Computed values

Ge8Te7Se [No. 160] was studied in derived from HSE06 and from an estimate of the branch point (r2SCAN+rVV10), where its shifted CNL position E_CNL − EC equals -0.869 eV.